First-principles data

Compound; Space group; System; Theory; Result
SrPtO3; Cmcm, #63; -; DFT-r2SCAN; calculated band gap 1.38 eV
Al3P2As; P3m1; -; DFT-PBEsol; "frequency of the lowest Γ-point optical mode (negative values denote imaginary frequencies) 75.11 cm-1; orientationally averaged electronic relative permittivity ε_r,∞ 8.729; long-wavelength index of refraction (isotropic average) 2.954; linear birefringence (e-ray index minus o-ray index) -0.001"
GaTaO4 (gallium tantalate); F-43m, #216; -; TM; formation energy -2.28 eV/atom
SrHfP2O8; P-3, #147; -; DFT-PBEsol; volume 13.9 A^3/atom
Ta4Rh3; P6/mmm, #191; -; PET-OMat-S (machine-learned potential); volume 16.5 A^3/atom
InAl5N4As2; R3, #146; biaxial ε_∥ = +1.6%, (0001) plane; PBE0; calculated direct band gap 3.049 eV
Mg3Zn2Se2Te3; R3m, #160; biaxial ε_∥ = +3%, (10-10) plane; DD-RSH-CAM; calculated direct band gap 2.098 eV
Li2HgSiSe2Te2; Fmm2, #42; under +3.6% shear between [010] and [100]; DFT-r2SCAN; frequency of the lowest Γ-point optical mode (negative values denote imaginary frequencies) 20.82 cm-1